Calculated properties

compound  symmetry  system  functional  remark  substitution energy [eV]
orthorhombic zinc silicon nitride  -  N-site As (AsN) (site 2 of 2), 1-in-16 replacement  DFT-LDA  doubtful: it includes the strain energy of another functional's geometry  4.51
Mg₂O₄Pd  Cmmm  Pd-site Cu (CuPd), 1-in-4 replacement  DFT (PBEsol)  -  0.86